DFT results

- Ca₂MnSbO₆ in C2/m: r2SCAN+rVV10 (remark: not the ground state) maximum site-projected spin moment 3.425 μB
- K₂Ni₃S₄ in Fddd, (010)-oriented surface, film 5.0 angstroms in thickness: HSE maximum site-projected spin moment 0.836 μB
- Mn2Te3 in P63/mcm, (10-11) surface, 4.0 Å film: HSE maximum site-projected spin moment 4.153 μB
- LiFeAl2O6 in C2/m, (010) surface, 4.2 Å film: GGA-PBEsol (remark: not the ground state) maximum site-projected spin moment 2.428 μB